spinel CdS4Y2 in Fd-3m, no. 227 was studied in r2SCAN+rVV10, where its average electron effective mass equals 0.28 m0.
rhombohedral Br6K3NaV in R-3m, no. 166 was studied in r2SCAN+U+rVV10, where its average electron effective mass equals 0.45 m0.
monoclinic Cl6CrTiTl in C2/c, no. 15 was studied in r2SCAN+U+rVV10, where its principal component of the electric field gradient at the thallium site equals -5.74 ×10²¹ V/m², its EFG asymmetry parameter η at the Tl site equals 0.28, its principal component of the electric field gradient at the chromium site equals -6.66 ×10²¹ V/m², its EFG asymmetry parameter η at the Cr site equals 0.10, its Cr quadrupolar coupling constant CQ (absolute value) equals 24.2 MHz and its frequency of the uppermost Cr NQR line equals 12.1 MHz.
Within r²SCAN, orthorhombic In6YZr5 in Immm, no. 71 is found to have a magnetisation μ0M of 0.046 T and a spin polarisation at the Fermi level of -5 %.